Computed values

- monoclinic Sc2IrSi [P2_1/m, #11]: DFT (r2SCAN) field gradient Vzz (Ir) -20.0 ×10²¹ V/m², field gradient's asymmetry (Ir) 0.68, quadrupole coupling size (Ir) 395 MHz, highest NQR line (Ir) 212 MHz
- monoclinic rubidium disilicate [C2/c, #15], hole transport: HSE06+SOC (remark: The holes are so heavy that they may hop rather than move in bands, which the calculation assumes) Seebeck coefficient at 300 K (doping 1e+21 per cm³) 127 μV/K
- orthorhombic VMoAl [Cmcm, #63]: DFT (r2SCAN) energy above hull 56 meV/atom
- monoclinic YMn2Pd8 [C2/m, #12]: r²SCAN+SOC orbital moments (spins along b, Mn) 0.016 μB, orbital moments (spins along [1 0 −4], Mn) 0.015 μB
- Sc3FeRh4 [P4/mmm]: r²SCAN+SOC orbital moments (spins along a, Fe) 0.061 μB
- tetragonal AgCuIn2Se4 [I-42m, #121]: HSE06+SOC undoped Seebeck coefficient (300 K) -768 μV/K, undoped Seebeck coefficient (600 K) -378 μV/K, undoped Seebeck coefficient (900 K) -243 μV/K
- orthorhombic AgP2O6 [Cmcm, #63], temp. 300 K: DFT (r2SCAN) median free path (heat carriers) 7.6 nm, median speed (heat carriers) 3.0 km/s, median lifetime (heat carriers) 2.3 ps
- trigonal IrCu6Zn10 [P-31m, #162], Ir-193 Mossbauer data: DFT (r2SCAN) quadrupole splitting (Ir) 1.41 mm/s, field gradient Vzz (Ir) 9.12 ×10²¹ V/m², field gradient's asymmetry (Ir) 0.00
- hexagonal calcium hydroxychloride [P6_3mc, #186], H monovacancy (V_H): r²SCAN with HSE06 band edges transition level above valence band (+1/0) 1.35 eV, transition level below conduction band (+1/0) 5.54 eV, transition level above valence band (0/-1) 2.79 eV, transition level below conduction band (0/-1) 4.10 eV
- AcCoPuO6 [C2]: r²SCAN+U volume 15.0 Å³ per atom
- InTeSe3 [P21/m], holes: HSE06+SOC highest power factor over relaxation time (600 K) 6.2 ×10¹⁰ W/(m K² s), highest power factor over relaxation time (900 K) 8.7 ×10¹⁰ W/(m K² s)
- orthorhombic K2NiP2 [Cmcm, #63]: GW (G₀W₀@r²SCAN) calculated least direct gap 1.37 eV, quasiparticle weight at valence top 0.63, quasiparticle weight at conduction bottom 0.72